DFT results

1. Pt4CoRhCu8 [P2/m, monoclinic]: PBEsol density of states within about 0.4 eV of the Fermi level 0.632 states/eV per atom, spin polarisation near the Fermi level -26.19 %, largest spin moment on one atom 1.630 μB
2. CoPtNi [P3m1]: LDA net moment 0.9 μB/atom
3. C2H6Zn [P21/c, monoclinic], at 4 gigapascals: HSE12 computed band gap 5.5 eV
4. Rb2UO4 [I4/mmm]: r²SCAN+D3(BJ) volume 19 Å³/atom